Simulation summary

Calculations on Mg3Cd3SeTe5 (P3m1) with vdW-DF2 yield a calculated energy band gap of 0.7 eV.

With HSE06, we obtain for ordered In0.75Ga0.25Te (Cmcm) a calculated energy band gap of 0.4 eV.

Calculations on Ge2PtSe6 (C2/m) with rVV10 yield a calculated energy band gap of 0.0 eV.

With DD-r2SCANH, we obtain for KNbO3 (P4mm) (+2% uniaxial strain along [001]) a calculated energy band gap of 3.6 eV.

Calculations on NiPtCu2 (C2/m) with r2SCAN yield a calculated energy band gap of 0.0 eV.

With HISS, we obtain for RbYIn2Br6 (R3) (in the RbYIn2Cl6 lattice) a calculated energy band gap of 3.4 eV.

Calculations on VGe (P2_13) (in the RuGe lattice) with PBEsol+DMFT yield a calculated energy band gap of 0.0 eV.

With PBEsol+SOC, we obtain for LiZrIrSi (F-43m) a calculated energy band gap of 1.4 eV.

Calculations on ScHf3O2S2 (P3m1) with LDA yield a calculated energy band gap of 0.0 eV.

With HSE06, we obtain for ordered Cd0.25Hg0.25Zn0.5S (R3m) (-1.5% [11-20] uniaxial strain) a calculated energy band gap of 1.6 eV.

With DD-RSH-CAM, we obtain for ordered Sc0.5In0.5N (R-3m) (at a pressure of 9 GPa) a calculated energy band gap of 3.4 eV.

Calculations on dilithium metasilicate (Li2SiO3) (Cc) with DD-r2SCANH+SOC yield a calculated energy band gap of 9.6 eV.

With HSE06+D3(BJ), we obtain for 3R-tungsten(IV) selenide a calculated energy band gap of 1.5 eV. As measured, WSe2 (2H) has a band gap of 1.2 eV (indirect, bulk).

With r2SCAN, we obtain for MgZn2N2 (P-3m1) (biaxially strained by +1% in the (0001) plane) a calculated energy band gap of 0.7 eV.

Calculations on Na2RuO2Cl4 (I4/mmm) with GW (G0W0 from r2SCAN) yield a calculated energy band gap of 3.9 eV.

Calculations on LaZn3 (P6_3/mmc) with PBEsol yield a calculated energy band gap of 0.0 eV.

Calculations on LaCuAl3 (I4mm) with HISS yield a calculated energy band gap of 0.0 eV.

Calculations on PdCuIn2 (Fm-3m) with PBEsol+SOC yield a calculated energy band gap of 0.0 eV.

Calculations on Ba2SrLa3Ca6 (I4mm) (biaxially strained by -1.5% in the (110) plane) with HISS yield a calculated energy band gap of 0.0 eV.

Calculations on TiTaW2 (Pmmm) with HSE06 yield a calculated energy band gap of 0.0 eV.

Calculations on Hf3Ta5V4 (I4mm) with HSEsol yield a calculated energy band gap of 0.0 eV.

With HSE06, we obtain for SrCaO2 (R-3m) a calculated energy band gap of 4.9 eV.

With r2SCAN, we obtain for MgHgZnSe3 (Cm) a calculated energy band gap of 1.2 eV.

Calculations on In3Ga4SbAs6 (Cm) with HISS yield a calculated energy band gap of 0.8 eV.